Calculated properties

At the DFT (PBEsol) level, a neutral Al vacancy (next to 2 Cu and 5 Pt) in Pt3CuAl4 (R3) (32-atom cell, from the pure elements) shows a formation energy of 1.7 eV.